wet-etch reaction in which aqueous HF2⁻ breaks the Ge-Ge bond of germanium modeled as a GeH2(GeH3)-GeH3 cluster, no extra explicit waters, [etchant] = 1 mol/L, direct path with no adduct formed by ωB97M-V/SMD//B3LYP-D4 (remark: this method missed its lab check; with so few waters the barrier may be far off; ωB97M-V's barriers for Ge and SiGe are far above those from measured etch rates) → ΔG‡ at 25 °C (maximum rise in G from the reactants or any prior minimum) 131.8 kJ/mol, per-bond log10 TST rate (rate in s⁻¹) for 1 M etchant at T = 25 °C -10.3, dilute-limit log k at 25 °C (k = second-order Eyring rate constant per bond in M⁻¹ s⁻¹) -10.3
amorphous indium gallium zinc oxide with an atomic ratio of In:Ga:Zn = 3:1:2, Zn atom (bonded to 4 O; 3.59 Å from the defect) at interstitial H (charge -1; as a hydroxyl; nearest metals Ga at 2.6 Å, In at 2.7 Å, In at 2.7 Å, Zn at 2.8 Å and Zn at 2.8 Å) by r2SCAN (remark: such values missed their lab check; a learned potential made the glass; metals trap two of the electrons, and in HSE06 such forms are almost never as stable as charge +1; includes a lasting rearrangement of the glass) → ⁶⁷Zn quadrupole coupling C_Q (eQV_zz/h) -20.1 MHz, asymmetry η_Q of the quadrupole coupling tensor 0.76
a C dangling bond (backed by three Si) with added Br near the interface of SiO2 on the polar faces of 4H-SiC, 1.0 Å into the 4H-SiC from interface 2, the C face, (000-1), of 4H-SiC against SiO2 by HSE06 (remark: one site in one model; the site was built around H, so may be tight; a lower structure may be missing; not checked against measurements) → passivation reaction energy E_r w.r.t. Br2 molecules, with the Fermi energy at the centre of the 4H-SiC band gap (negative values exothermic) 0.58 eV, reaction energy of passivation by HBr with 1/2 H2 released (negative if exothermic), E_F at mid-gap of 4H-SiC 1.12 eV
interstitial H near the Al2O3/In0.5Ga0.5As(110) interface, 8.0 Å into the In0.5Ga0.5As from interface 2, the lower (110) face of In0.5Ga0.5As against Al2O3, bonded to 1 As at charge +1, bonded to 1 Ga at charge -1 by HSE06 (remark: one site in one model; its depth differs with its charge) → M_tot (spin) for charge state +1 0.00 μ_B, length of the shortest bond formed by the H atom, with As, charge state +1 1.533 Å, IAO charge of the H atom, charge state +1 -0.04 e
wurtzite ZnO [P63mc], Ni on Zn's site, net spin 3 μB at charge +1 and 2 μB at charge 0 by HISS (remark: such values missed their lab check) → vertical emission energy for radiative capture of an electron by the defect in charge state +1 1.25 eV, vertical defect-to-conduction-band transition energy, initial charge 0 3.34 eV, vertical optical emission energy, defect to valence band, charge 0 before capture 0.12 eV, E_abs for hole photoemission to the valence band from q = +1 (vertical) 2.21 eV
clean MgO(100), ordered monolayer of the thiol C6H6S (R-SH → RS* + H*, R = phenyl, H* on a surface anion) by BEEF-vdW on rev-vdW-DF2 geometries (remark: not checked against measurements; a small difference, which magnifies errors; at one density or more, protons moved, so the layer isn't quite the equation's product) → incremental reaction energy per added molecule (3.25 → 3.79 nm⁻², negative if exothermic) -0.8 eV, incremental reaction energy per added molecule (3.79 → 4.55 nm⁻², negative if exothermic) -0.1 eV
tungsten carbide [P-6m2, no. 187], vacancy-mediated migration of iron, occupying the W lattice site, associated with a missing W atom by RPBE on r2SCAN geometries (remark: not checked against measurements) → binding energy of the solute–vacancy pair (positive values mean binding) 0.06 eV
single platinum adatom at an A-type step, with its square microfacet, on Rh(111) by transition-state theory on RPBE with PBEsol's prefactor (remark: the same calculation in r2SCAN+rVV10 missed its lab check on barriers) → k_terrace per path for hopping (T = 25 °C) 2e+09 s⁻¹, k_terrace per path for hopping (T = 100 °C) 7.5e+09 s⁻¹, k_terrace per path for hopping (T = 250 °C) 3.4e+10 s⁻¹
cubic yttrium oxide, complex of a calcium atom occupying an yttrium lattice site and a nitrogen atom occupying an oxygen lattice site, charge +1, spin 1/2, on the Y site with 6 O at a mean 2.28 Å, about C1 symmetry, nucleus: O with 4 Y at 2.22 to 2.35 Å, 3.01 Å from the atom with the most spin by DD-PBE0 on HSE06 geometries → isotropic hyperfine parameter a for ¹⁷O -1.88 MHz, A_dip(¹⁷O) (A∥ = A_iso + 2A_dip) -1.34 MHz, net unpaired spin inside the atomic Voronoi polyhedron 0.007 electrons
LaF3(0001) slab, ligand transfer F* + TiCl4 → Cl* + TiFCl3, which hands Cl to a top La atom (originally bonded to 9 F; already with 2 Cl in place of as many F), 1.33 nm² surface cell by ωB97M-V//r2SCAN+rVV10 (remark: not checked against measurements; other bonds change too) → energy change of reaction, separated reactants to products after desorption -0.35 eV, ΔE from separated reactants to adsorbed products, prior to desorption -1.75 eV, desorption energy of the product molecule 1.40 eV
Ge(100)-(2×1), with one H on each dimer atom, gain peak (mostly the antisymmetric deformation of CH3 bonded to C) in the infrared difference spectrum (after less before, reacting groups only, field normal to the surface, 20 cm-1 line width) of the step Ge-H* + Hf(NEtMe)4 → Ge-NEtMe* + HfH(NEtMe)3, 1.3 nm² cell by r2SCAN+rVV10 (remark: the product may have lower forms) → harmonic vibrational frequency 1472 1/cm
luzonite-type AlAs4Ga3, boron in an interstitial position, alloy with an ordered atomic arrangement by r2SCAN with HSE06 band edges (remark: a lower state may be missing; a charge may not be stable) → ZPL for capture of a valence-band hole (initial charge state 0) 1.10 eV, Franck–Condon relaxation energy on hole trapping by the 0 charge state 0.77 eV
ferroelectric strontium bismuth tantalate, silicon atom occupying a strontium lattice site by r2SCAN → Bader charge of the Si atom in charge state +2 3.28 e, Bader charge of the Si atom in charge state 0 1.77 e
rutile TiO2 [P42/mnm], W on Ti's site, charge 0, spin 1, about Cs symmetry, nucleus: Ti with 6 O at 1.88 to 2.01 Å, 2.89 Å from the atom with the most spin by r2SCAN on HSE06 geometries → net unpaired spin inside the atomic Voronoi polyhedron 0.104 electrons
elementary step CH3CHCH2* → CH2CHCH2* + H* on δ-phase Ni2Si(100) in the b < a < c axis setting (Ni termination) with Si pre-adsorbed at 13.4 per nm², surface cell area 1.05 nm² by rev-vdW-DF2 (remark: this method missed its lab check on clean surfaces' barriers; the surface itself rearranges; the barrier may be too high, as the path starts above the reactants' lowest state) → activation energy from the adsorbed reactant 1.41 eV, reverse activation barrier from the separately adsorbed products 1.47 eV
BN [F-43m], Co on B's site, neutral, 2 unpaired electrons by HSE06 (partly with r2SCAN force constants) + T-matrix and Boltzmann transport (remark: the same calculation in r2SCAN missed its lab check; leaves out scattering by the defect's spin or reorientation; rough, as it's largely extrapolated to long waves; rough, as its electronic state depends on the k-points; the force constants are rough) → κ_lat(300 K) at a defect concentration of 1×10²¹ cm⁻³ 77.1 W m-1 K-1